(100) WCoNi2 surface [I4/mmm], film thickness 5.2 Å
functional: EAM (force field)
surface energy: 2.12 J/m²

ordered Hf0.875Ti0.125C [R-3m], substitutional Zr impurity at the Hf site (site 2 of 4), sublattice concentration 1/21
functional: r2SCAN
lattice constant a: 3.261 Å
lattice constant c: 63.75 Å
mean distance from the doped site to its 6 nearest neighbours: 2.327 Å
change in volume per atom: 0.197 %

Nb14VSn [P4/mmm]
functional: r2SCAN
density of states within about 0.4 eV of the Fermi level: 1.107 states/eV per atom

Ti6C5F [C2/m], neutral C vacancy (site 2 of 3), 36-site supercell
functional: r2SCAN
mean outward shift of the defect site's first shell of neighbours: 0.090 Å
largest shift of a host atom: 0.102 Å

C15 TiCo2, substitutional Ca impurity at the Co site, sublattice concentration 1/16
functional: HSE06
density of states within about 0.4 eV of the Fermi level: 0.786 states/eV per atom

Hf2WTiTe8 [C2/m]
functional: LDA
remark: doubtful: it includes the strain energy of another functional's geometry
formation energy: -0.52 eV per atom

BaSrPdAg3Ga4 [I2_12_12_1]
functional: PET-MAD-S 1.6 (machine-learned potential)
bulk modulus: 60 GPa

CaCuAl [Pnma]
functional: PBEsol
lowest optical phonon at the zone centre (negative if imaginary): 80.54 cm⁻¹